First-principles data

According to r²SCAN ΔSCF on r²SCAN+rVV10 geometries, a surface Si atom (bonded to 3 Si, and to C of the adsorbate; 1.9 Å below the adsorbate-free surface's top heavy atom) beside reacted ZnMe2 (split into CH3ClZn (with Cl from the slab, with no bond to the surface) and CH3 (on Si)) on Si(100)-(2×1), with one Cl on each dimer atom (coverage 0.85 per nm²) (remark: its lab check passed, but had no case like this; other products may be lower) has a Si 2p3/2 BE (vs. E_vac of the adsorbate-free surface, one-point calibration to experiment) of 105.08 eV, a ΔBE(Si 2p3/2) vs. the substrate peak of 0.16 eV, a Si 2p3/2 initial-state shift vs. the substrate line of -0.07 eV and a Si 2p3/2 final-state shift vs. the substrate line of 0.23 eV.
According to r²SCAN ΔSCF on r²SCAN+rVV10 geometries, a Si atom (bonded to 3 O and C) of intact adsorbed (3-aminopropyl)triethoxysilane on SiO2 (amorphous, 4.1 surface F per nm²) (coverage 0.69 × 10¹⁴ cm⁻²) (remark: its lab check passed, but had no case like this; one small patch, and a learned potential made the glass; the surface is metastable, as it has a lower form) has a Si 2p3/2 BE (vs. E_vac of the adsorbate-free surface, one-point calibration to experiment) of 107.56 eV, a ΔBE(Si 2p3/2) vs. the substrate peak of -1.95 eV, a Si 2p3/2 initial-state shift vs. the substrate line of -1.68 eV and a Si 2p3/2 final-state shift vs. the substrate line of -0.27 eV.
At the r²SCAN ΔSCF on r²SCAN+rVV10 geometries level, a surface Si atom (bonded to 3 Ge, and to O of the adsorbate; 2.7 Å below the adsorbate-free surface's top heavy atom) beside reacted N2O (split into N2 (with no bond to the surface) and O (on Si)) on Si0.5Ge0.5(100) with Si–OH and Ge–H on every dimer, alternating sides along the dimer row (coverage 0.82 × 10¹⁴ cm⁻²) (remark: one random arrangement of the alloy; other products may be lower) shows a Si 2p3/2 BE (vs. E_vac of the adsorbate-free surface, one-point calibration to experiment) of 104.51 eV, a ΔBE(Si 2p3/2) vs. the substrate peak of 0.88 eV, a Si 2p3/2 initial-state shift vs. the substrate line of 0.58 eV and a Si 2p3/2 final-state shift vs. the substrate line of 0.30 eV.
At the r²SCAN ΔSCF on r²SCAN+rVV10 geometries level, a Si atom (in Cl4Si2; bonded to Cl and Si, and to N of the surface) of the adsorbed product of the step N-Si(SiCl3)Cl2* + H → N-Si(SiCl3)Cl* + HCl (earlier: Si2Cl6 binds at N-H and loses Cl as HCl; SiCl3 = trichlorosilyl) on NH2/NH-terminated β-Si3N4(0001) with 6.0 NH2 nm⁻² and 6.0 NH nm⁻² (coverage 0.67 × 10¹⁴ cm⁻²) (remark: its lab check passed, but had no case like this; the product may have lower forms; less sure, as electrons probably drifted into a level that the hole pulls down) shows a Si 2p3/2 BE (vs. E_vac of the adsorbate-free surface, one-point calibration to experiment) of 105.44 eV, a ΔBE(Si 2p3/2) vs. the substrate peak of 0.77 eV and a Si 2p3/2 final-state shift vs. the substrate line of -0.38 eV.
At the r²SCAN ΔSCF on r²SCAN+rVV10 geometries level, a Si atom (bonded to 2 H, and to 3 W of the surface) of intact adsorbed Si2H6 on uncovered (110) face of tungsten (coverage 0.88 × 10¹⁴ cm⁻²) (remark: its lab check passed, but had no case like this; partly dissociated, with a bond stretched by over 18%; at best metastable, as a reacted form is lower) shows a BE(Si 2p3/2) relative to the Fermi edge with single-line experimental calibration of 99.94 eV.
According to PBEsol ΔSCF on r²SCAN+rVV10 geometries, a surface Si atom (bonded to 4 Ni and Si, and to C of the adsorbate; 0.1 Å above the adsorbate-free surface's top heavy atom) beside intact adsorbed CF3 on clean NiSi(010) (Pnma setting, b the shortest axis) (coverage 0.89 × 10¹⁴ cm⁻²) (remark: its lab check passed, but had no case like this; the thin slab distorts; the surface is metastable, as it has a lower form; at best metastable, as a reacted form is lower) has a BE(Si 2p3/2) relative to the Fermi edge with single-line experimental calibration of 99.52 eV and a ΔBE(Si 2p3/2) vs. the substrate peak of -0.24 eV.
According to HSE06 ΔSCF on r²SCAN+rVV10 geometries, a Si atom (in SiH3; bonded to 3 H, and to O of the surface) of the adsorbed product of the step O-H* + SiH3(NiPr2) → O-SiH3* + HNiPr2 on hydroxylated (-111) surface of monoclinic HfO2 (2.3 terminal OH/nm², 2.3 bridging OH/nm², 2.3 H2O/nm²) (coverage 0.76 × 10¹⁴ cm⁻²) (remark: its lab check passed, but had no case like this; the product may have lower forms) has a Si 2p3/2 BE (vs. E_vac of the adsorbate-free surface, one-point calibration to experiment) of 106.17 eV.